Computed values

[r2SCAN] Pd₃S (Cmcm): enthalpy of formation = -0.27 eV per atom
[r2SCAN+rVV10] ZnCd₂Cu₄Ni₃Hf₂ (Cmc2₁): magnetic moment per atom = 0.00 Bohr magnetons per atom
[r2SCAN+rVV10] GaMoSbSe5 (P-3): magnetic moment per atom = 0.00 Bohr magnetons per atom
[r2SCAN] AlInMnCrTi₄ (R3m), (0001) slab: surface energy per unit area = 2.03 J m-2
[r2SCAN] ZrScN (Imma): mass per unit volume = 5.13 g/cm³, formation energy ΔEcp relative to the most competing phases = 84 meV/atom, atomisation energy per atom = 6.21 eV per atom, total DOS at the Fermi energy = 0.48 per eV per atom
[r2SCAN] NaSc5Ti2VN9 (P3m1): enthalpy of formation = -1.84 eV per atom
[r2SCAN+rVV10] SbAs (R-3m): mass per unit volume = 6.27 g/cm³, atomisation energy per atom = 2.93 eV per atom, total DOS at the Fermi energy = 0.067 per eV per atom [experiment: SbAs (allemontite, R-3m): density 6.277 g/cm³ (calculated from lattice constants, X-ray density)]
[r2SCAN] GaO (Pbca): calculated lowest direct bandgap = 2.38 eV
[r2SCAN+rVV10] BNO₄ (P2₁): bulk elastic modulus = 15 GPa
[HSE06] K₄SeSCO₃ (P3m1): calculated lowest direct bandgap = 3.03 eV, calculated fundamental gap including spin–orbit effects = 2.95 eV
[r2SCAN] Nb₅TbK₂O₁₅ (P4/mbm), (101) slab (remark: perhaps lowered by a distortion): surface energy per unit area = 0.93 J m-2
[r2SCAN] Rh₂MgCaO₅ (P6₃/mmc): mass per unit volume = 5.79 g/cm³, formation energy ΔEcp relative to the most competing phases = 274 meV/atom, atomisation energy per atom = 4.89 eV per atom
[r2SCAN+rVV10] ZnHg₉Pd₆Te₂ (P-4m2): volume per atom = 21.6 Å3/atom
[r2SCAN+U] Mn₃CuO₄ (C2/m): G-modulus = 28 GPa, E-modulus = 78 GPa
[r2SCAN] LiBa4OsO4(BO3)2 (I-42m): mass per unit volume = 6.09 g/cm³, formation energy ΔEcp relative to the most competing phases = 63 meV/atom, atomisation energy per atom = 5.86 eV per atom
[r2SCAN] FeMn₉ (P4/mmm): magnetic moment per atom = 0.57 Bohr magnetons per atom
[r2SCAN] MoScAgO₅ (Pnma): calculated lowest direct bandgap = 2.15 eV
[r2SCAN+U] CoYSr₂O₅ (Pnma): enthalpy of formation = -2.71 eV per atom
[r2SCAN] WMgLaNaO₆ (F-43m): magnetic moment per atom = 0.00 Bohr magnetons per atom
[r2SCAN+DMFT at 600 K with a fixed double counting, paramagnetic] Sn₄CrTi (P6₂22), double counting: fixed, bands: r2scan, kelvin: 600: PM-state E_gap (DMFT) = 0.0 eV, long-time local moment from DMFT = 1.81 Bohr magnetons, DMFT local moment μ_loc (instantaneous) = 2.67 Bohr magnetons
[r2SCAN] Mn₃W (Cmcm), spin polarization neglected: mass per unit volume = 12.10 g/cm³, atomisation energy per atom = 3.95 eV per atom, total DOS at the Fermi energy = 1.032 per eV per atom
[PBEsol+DMFT at 600 K with a fixed double counting] Mn₂Ta Laves phase, double counting: fixed, bands: pbesol, kelvin: 600: relative DMFT spectral weight of the magnetic ions at the poorer gap edge (taken as 0 for no gap or a gap set by a wide band) = 0.00 %, mean long-time local moment on manganese in dynamical mean-field theory = 1.00 Bohr magnetons
[PBEsol] VTi₂Sr₂BaN₆ (P2₁/m): G-modulus = 45 GPa, E-modulus = 121 GPa
[r2SCAN] RhCoSr (P4/nmm): magnetic moment per atom = 0.00 Bohr magnetons per atom